With harmonic transition-state theory on optB88-vdW//rev-vdW-DF2, we obtain for the reaction RhCl(PF3)* → RhCl* + PF3* on Rh(111) precovered with 6.0 N per nm² (1.01 nm² cell) (remark: the same calculation in rev-vdW-DF2 missed its lab check on clean surfaces' barriers; the layer rearranges into a lower form than its reference; the layer has a lower arrangement that the search missed) a log10 of the reverse reaction rate per site in s⁻¹ at unit coverages and 300 °C of 1.3.
With TASK on r2SCAN geometries, we obtain for 3C-SiC (F-43m) with As on 6.25% of the C sites (3.0×10²¹ cm⁻³) (periodic array of neutral dopants, at the undoped r2SCAN lattice, no spin-orbit coupling) (remark: not checked against measurements) a Fermi-surface band velocity as a fraction of the undoped band's, corrected for folding by the dopant superlattice of 1.03, a Fermi-surface spectral weight of the unfolded band of 79 %, an As-projected weight of the band at E<sub>F</sub> of 4.9 % and a wavefunction weight of the undoped band on the replaced atom at k<sub>F</sub> of 1.6 %.
With PBE0-D3(BJ)//ωB97X-D3(BJ), we obtain for the gas-phase ion-pair formation e⁻ + Mo(O)Me → MoO⁺ + CH3⁻ + e⁻ (remark: not checked against measurements; a ground state's spin is unsure) a 0 K thermochemical threshold energy of 10.51 eV.
With r2SCAN with HSE06 band edges, we obtain for the point defect Co<sub>i</sub> in cubic SrTiO<sub>3</sub> (Pm-3m, cubic) (remark: a lower state may be missing) a zero-phonon line (ZPL) for electron capture at q = +3 of 1.89 eV, a Franck-Condon shift d<sub>FC</sub> for capture of an electron by a center of charge +3 of 0.83 eV, an average phonon energy ⟨ħω⟩ for electron trapping at a defect of charge +3 of 73 meV, a lower bound to the Huang-Rhys S factor for electron capture at a centre in charge state +3 of 11.3, a classical electron capture barrier for charge state +3 of 0.35 eV and a full width at half maximum of the emission band at room temperature for electron capture at charge +3 of 0.61 eV.
With r2SCAN+rVV10, we obtain for a shorted capacitor of wurtzite Al0.75Sc0.25N (0001) between N-ended TaN(111) electrodes (8 cation planes thick, ordered alloy with zigzag chains of the rarer cation, rock-salt TaN strained to fit the film, abrupt single-domain model, planes counted from the interface that the polarization points away from) (remark: not checked against measurements; an electrode reconstructed) a PDOS of cation plane 1 at the Fermi level of 0.0056 per eV per cation, a PDOS of cation plane 2 at the Fermi level of 0.00018 per eV per cation, a PDOS of cation plane 3 at the Fermi level of 1.9e-05 per eV per cation, a PDOS of cation plane 4 at the Fermi level of 2.8e-06 per eV per cation, a PDOS of cation plane 5 at the Fermi level of 1e-05 per eV per cation and a PDOS of cation plane 6 at the Fermi level of 6.7e-05 per eV per cation.
Calculations on an isolated Y atom on suspended single-layer h-BN containing a hexavacancy whose 6 edge atoms are each passivated by one H (where it lands, in a periodic sheet of 72 atoms) with r2SCAN+rVV10 yield an E<sub>HOMO</sub> vs. vacuum level on the side with the atom of -3.36 eV and a LUMO energy relative to the vacuum level on the atom's side of -2.11 eV.
With r2SCAN+rVV10//rev-vdW-DF2, we obtain for the reaction CH2CC(O)CCHCHC* → CHCC(O)CCHCHC* + H* on Ir(111) (remark: the same calculation in rev-vdW-DF2 missed its lab check) a transition-state energy relative to the adsorbed reactant of 0.36 eV.
With LC-ωPBE-D3(BJ)/SMD//B3LYP-D4 with no outer waters, we obtain for the aqueous conversion of [Co(H2PO2)(H2O)5]⁺ (octahedral, quartet, ligand bound by 1 O) to [Co(H2PO2)(H2O)4]⁺ (trigonal bipyramidal, quartet, ligand bound by 1 O) (balanced by liquid water; ligand, in any protonation state: hypophosphite) (remark: not checked against measurements) a standard Gibbs energy change (ΔG°, 25 °C) of 16.3 kJ/mol.
With HSE06 on r2SCAN geometries, we obtain for a Zn atom (bonded to 4 O; 3.66 Å from the defect) at interstitial H (charge -1; as a hydroxyl; nearest metals Zn at 2.3 Å, Zn at 2.4 Å, Ga at 2.5 Å, Zn at 2.5 Å and Zn at 2.6 Å) in amorphous Ga-Zn oxide (Ga:Zn = 1:5) (remark: such values missed their lab check; a learned potential made the glass; it may ionize in a larger cell; metals trap two of the electrons, and in HSE06 such forms are almost never as stable as charge +1; includes a lasting rearrangement of the glass) a ⁶⁷Zn quadrupole coupling constant (C_Q) of 29.7 MHz.
With DFT-HSE06, we obtain for monoclinic (P21/c) HfO<sub>2</sub> with Al on 12.5% and Ti on 6.25% of cation sites and compensating vacancies on 3.12% of O sites (stress-free, one quasi-random Hf26Al4Ti2O62 cell) (remark: not checked against measurements) an orientationally averaged ε<sub>∞</sub> of 4.18.
With transition-state theory on r2SCAN-D4//PBE0-D3(BJ), we obtain for the gas-phase reaction MoH6 + NH3 → MoH5(NH2) + H2 (remark: not checked against measurements; the reactants first form a complex; the barrier from the reactants' complex may be much higher) a log10(k<sub>obs</sub>/s⁻¹) under pseudo-first-order conditions, 100 Pa co-reactant, 200 °C of 6.4, a log10(k<sub>obs</sub>/s⁻¹) under pseudo-first-order conditions, 100 Pa co-reactant, 300 °C of 6.0 and a log10(k<sub>obs</sub>/s⁻¹) under pseudo-first-order conditions, 100 Pa co-reactant, 400 °C of 5.7.
Calculations on an O atom (bonded to 4 In at 2.15 to 2.26 Å) in amorphous multicomponent oxide with In, Ga and Zn cations in a mole ratio of 10:1:1 (defect-free, quenched sample 1) with LAK on r2SCAN geometries (remark: such values missed their lab check; a learned potential made the glass) yield a ¹⁷O QCC (C_Q) of 1.66 MHz.
With RPBE//rev-vdW-DF2, we obtain for SiH<sub>3</sub>OC(CF<sub>3</sub>)(CHC(CF<sub>3</sub>)(O))* → hfac* + SiH<sub>3</sub>* on Cu(111) (hfac: hexafluoroacetylacetonate) (remark: it probably has a faster way to split; the top lies below the separated reactants or products) an E<sub>a</sub>,app (from the gas-phase reactant) of 1.25 eV.
Calculations on the reaction OH* → H* + O* on Si-terminated Mo3Si(110) with optB88-vdW//rev-vdW-DF2 (remark: the same calculation in rev-vdW-DF2 missed its lab check) yield a transition-state energy relative to the adsorbed reactant of 1.06 eV.
With PBEsol ΔSCF on r2SCAN+rVV10 geometries, we obtain for the β-Si<sub>3</sub>N<sub>4</sub>(0001) termination carrying 6.0 NH<sub>2</sub> + 6.0 NH per nm² (remark: its lab check passed, but had no case like this) a silicon 2p3/2 ionisation energy (interior line, approx. 4 Å below the surface, relative to vacuum, calibrated against a single measured line) of 104.55 eV and a nitrogen 1s ionisation energy (interior line, approx. 4 Å below the surface, relative to vacuum, calibrated against a single measured line) of 400.55 eV.
Calculations on the reaction OH(surface) + HCl(g) → Cl(surface) + H2O(g) on OH-terminated MgO(111) (initial bridging hydroxyl density 13.1 nm⁻²) with 6.6 OH/nm² exchanged for Cl (0.92 nm² cell) with r2SCAN+rVV10 (remark: not checked against measurements) yield an integral reaction energy at this coverage, averaged from zero coverage of 0.17 eV and a mean reaction energy between 3.3 nm⁻² and this coverage of 0.56 eV.
Calculations on gaseous MoCp(allyl)(CO) (name: (allyl)(carbonyl)(cyclopentadienyl)molybdenum) with r2SCAN-D4//ωB97X-D3(BJ) (remark: not checked against measurements) yield a VDE (anion) of 1.64 eV.
Calculations on fluorinated α-Al2O3(0001), with 15.3 bridging F per nm² with r2SCAN on r2SCAN+rVV10 geometries yield an electronic relative permittivity at the centre of a thin slab, normal to its plane of 2.9.
Calculations on the dissociation of AlHBr into AlBr and H in the gas phase with ωB97M-V//ωB97X-D3(BJ) (remark: not checked against measurements) yield a bond dissociation energy (BDE) at 0 K of 1.36 eV.
With ωB97X-D3(BJ), we obtain for gaseous AsI3⁻ (doublet, anion of: arsenic triiodide) a shortest central atom–ligand distance d(As–I) of 2.533 angstrom, a longest As–I distance from the central atom to a ligand of 2.761 angstrom, a smallest I–As–I bond angle of 96 degrees and a largest ∠I–As–I of 150 degrees.
Calculations on the aqueous oxidation of the Si-Ge bond of Si(GeH3)(OH)2-GeH3 (a cluster model of SiGe) by ClO⁻ (3 further explicit waters, etchant at 1 mol/L, multistep oxidation) with r2SCAN-D4/SMD//B3LYP-D4 (remark: this method missed its lab check; ωB97M-V's barriers for Ge and SiGe are far above those from measured etch rates) yield a Gibbs free energy barrier at 25 °C (largest rise from the reactants or any preceding minimum) of 37.3 kJ/mol and a decadic logarithm of the Eyring–Polanyi rate per bond in s⁻¹ at 25 °C with etchant at 1 mol dm⁻³ of 6.3.
With ωB97M-V//ωB97X-D3(BJ), we obtain for the gas-phase ion-pair formation e⁻ + ZrCl4(NCMe) → ZrCl3(NCMe)⁺ + Cl⁻ + e⁻ (NCMe: acetonitrile) (remark: not checked against measurements) a 0 K thermochemical threshold energy of 6.97 eV.
Calculations on a freestanding (100)-oriented monoclinic ZrO<sub>2</sub> (P21/c) thin film with a thickness of 6 cation layers (at -1.5% biaxial strain, bare) with one-shot HSE06 on r2SCAN+rVV10 orbitals and geometries (remark: not checked against measurements) yield a surface energy σ (mean of both faces, relative to the equally strained crystal) of 1.67 J m-2, an energy relative to the unstrained bulk monoclinic (P21/c) phase of 485.0 meV per cation and an excess energy of the equally strained parent bulk over the zero-strain bulk monoclinic polymorph (P21/c) of 17.5 meV per cation.
With LAK on r2SCAN geometries, we obtain for an O atom (bonded to 1 Ga and 2 Zn; 2.75 Å from the defect) at interstitial H (charge +1; as a hydroxyl; nearest metals Zn at 2.6 Å, Ga at 2.6 Å, Zn at 2.7 Å, In at 2.8 Å and In at 3.2 Å) in InGaZnO<sub>4</sub> quenched into the amorphous state at 3 K ps⁻¹ (remark: such values missed their lab check; a learned potential made the glass; includes a lasting rearrangement of the glass) a ¹⁷O QCC (C_Q) of 4.89 MHz.